When rhombohedral MgAl2PbO6 (R3) is calculated with MACE-MPA-0 (machine-learned potential), the mean atomic volume is 10.4 Å³/atom.